Computed values

monoclinic Sc$_6$Se$_3$Te$_2$O (space group C2/m) by SevenNet-l3i5 (machine-learned potential) → G$_{VRH}$ 37.65 GPa, VRH Young's modulus 97.92 GPa, highest zone-center phonon frequency of the computed cell 416.0 cm^-1, mixing enthalpy with respect to R$\bar{3}$m Sc$_2$SeTe and R$\bar{3}$m Sc$_2$SeO 33.57 meV/atom, Poisson's ratio (Hill) 0.300, longitudinal wave velocity of the polycrystalline aggregate 4.988 km/s
orthorhombic VW (space group Cmmm) by HSE06 → cell volume per atom 14.5 Å³ per atom